First-principles data

compound & symmetry & theory & result \\
\hline
GaN & - & r2SCAN+rVV10 & lowest optical vibration at Γ 141 cm⁻¹; highest vibration at Γ, with the longitudinal shift 745 cm⁻¹; mean frequency of the polar vibrations 550 cm⁻¹ \\
Ni2La2I & P6_3/mmc & r2SCAN meta-GGA & lowest optical vibration at Γ -46 cm⁻¹; highest vibration at Γ, without the longitudinal shift 211 cm⁻¹ \\
RhCuRb2Cl6 & P-3m1 & r2SCAN+rVV10 & lowest optical vibration at Γ 55 cm⁻¹; highest vibration at Γ, with the longitudinal shift 322 cm⁻¹ \\
K2TeI2Cl4 & C2/m & r2SCAN+rVV10 & lowest optical vibration at Γ 11 cm⁻¹; highest vibration at Γ, with the longitudinal shift 283 cm⁻¹ \\
KNa2B3F12 & C222 & r2SCAN+rVV10 & lowest optical vibration at Γ -25 cm⁻¹; highest vibration at Γ, with the longitudinal shift 1169 cm⁻¹ \\
Na2BH4 & P2_1/m & r2SCAN meta-GGA & lowest optical vibration at Γ 65 cm⁻¹; highest vibration at Γ, without the longitudinal shift 2451 cm⁻¹ \\
Li2Br3O2(ClO2) & P1 & r2SCAN+rVV10 & lowest optical vibration at Γ 58 cm⁻¹; highest vibration at Γ, with the longitudinal shift 889 cm⁻¹ \\
NaI & F-43m & r2SCAN+rVV10 & lowest optical vibration at Γ 151 cm⁻¹; highest vibration at Γ, with the longitudinal shift 186 cm⁻¹; mean frequency of the polar vibrations 151 cm⁻¹ \\
Zn2HgS3 & Cc & r2SCAN+rVV10 & lowest optical vibration at Γ 34 cm⁻¹; highest vibration at Γ, with the longitudinal shift 343 cm⁻¹ \\
PbZnTe2 & P3m1 & r2SCAN+rVV10 & lowest optical vibration at Γ 38 cm⁻¹; highest vibration at Γ, with the longitudinal shift 191 cm⁻¹; mean frequency of the polar vibrations 62 cm⁻¹ \\
Cs6CdTe4 & P63mc & r2SCAN+rVV10 & lowest optical vibration at Γ 27 cm⁻¹; highest vibration at Γ, with the longitudinal shift 132 cm⁻¹; mean frequency of the polar vibrations 70 cm⁻¹ \\
Bi2SrLi & P4/nmm & r2SCAN meta-GGA & lowest optical vibration at Γ -87 cm⁻¹; highest vibration at Γ, without the longitudinal shift 330 cm⁻¹ \\
YTe7 & Pm-3m & r2SCAN meta-GGA & lowest optical vibration at Γ 29 cm⁻¹; highest vibration at Γ, without the longitudinal shift 146 cm⁻¹ \\
Cu3Na3P2 & R-3m & r2SCAN+rVV10 & lowest optical vibration at Γ 100 cm⁻¹; highest vibration at Γ, with the longitudinal shift 415 cm⁻¹ \\
Mg2SrRaS4 & Cm & r2SCAN+rVV10 & lowest optical vibration at Γ 69 cm⁻¹; highest vibration at Γ, with the longitudinal shift 441 cm⁻¹; mean frequency of the polar vibrations 111 cm⁻¹ \\
BiAuK2 & Cmcm & r2SCAN+rVV10 & lowest optical vibration at Γ 24 cm⁻¹; highest vibration at Γ, with the longitudinal shift 160 cm⁻¹; mean frequency of the polar vibrations 37 cm⁻¹ \\
Na3LuF6 & Cm & r2SCAN+rVV10 & lowest optical vibration at Γ 61 cm⁻¹; highest vibration at Γ, with the longitudinal shift 456 cm⁻¹ \\
TeO2 & P-42_1m & r2SCAN+D4 & lowest optical vibration at Γ 94 cm⁻¹; highest vibration at Γ, with the longitudinal shift 812 cm⁻¹; least principal static permittivity 3.77 \\
MgBaHF3 & Cmc2_1 & r2SCAN+rVV10 & lowest optical vibration at Γ 64 cm⁻¹; highest vibration at Γ, with the longitudinal shift 1303 cm⁻¹; mean frequency of the polar vibrations 105 cm⁻¹ \\
IrBrCl2 & C2/m & r2SCAN+rVV10 & lowest optical vibration at Γ 88 cm⁻¹; highest vibration at Γ, with the longitudinal shift 325 cm⁻¹ \\
In2CaP2 & P6_3/mmc & r2SCAN+rVV10 & lowest optical vibration at Γ 39 cm⁻¹; highest vibration at Γ, with the longitudinal shift 334 cm⁻¹ \\
defect chalcopyrite In2HgTe4 & - & r2SCAN+rVV10 & lowest optical vibration at Γ 37 cm⁻¹; top vibration frequency 184 cm⁻¹ \\
KBr2Cl & P4/mmm & r2SCAN+rVV10 & lowest optical vibration at Γ -45 cm⁻¹; highest vibration at Γ, with the longitudinal shift 266 cm⁻¹ \\
calcite-type ScBO3 & - & r2SCAN+rVV10 & lowest optical vibration at Γ 184 cm⁻¹; highest vibration at Γ, with the longitudinal shift 1387 cm⁻¹ \\
NaAs4O6I & P6/mmm & r2SCAN+rVV10 & lowest optical vibration at Γ -89 cm⁻¹; highest vibration at Γ, with the longitudinal shift 800 cm⁻¹ \\
SnRe3As6 & R-3m & r2SCAN+rVV10 & lowest optical vibration at Γ 73 cm⁻¹; highest vibration at Γ, with the longitudinal shift 281 cm⁻¹ \\
Tl4SnS3 & P4/ncc & r2SCAN+rVV10 & lowest optical vibration at Γ -112 cm⁻¹; highest vibration at Γ, with the longitudinal shift 283 cm⁻¹ \\
SnLa2Tl2Te5 & Cm & r2SCAN+rVV10 & lowest optical vibration at Γ 33 cm⁻¹; top vibration frequency 156 cm⁻¹ \\
YLiCs2Cl6 & P-3m1 & r2SCAN+rVV10 & lowest optical vibration at Γ 39 cm⁻¹; highest vibration at Γ, with the longitudinal shift 393 cm⁻¹; mean frequency of the polar vibrations 67 cm⁻¹ \\
LuOI & C2/m & r2SCAN+D4 & lowest optical vibration at Γ 20 cm⁻¹; highest vibration at Γ, with the longitudinal shift 563 cm⁻¹ \\
LaSI & Pmmn & r2SCAN+D4 & lowest optical vibration at Γ 21 cm⁻¹; highest vibration at Γ, with the longitudinal shift 314 cm⁻¹; least principal static permittivity 5.47 \\
Mg2RhH6 & Fm-3m & r2SCAN meta-GGA & lowest optical vibration at Γ -156 cm⁻¹; highest vibration at Γ, without the longitudinal shift 1824 cm⁻¹ \\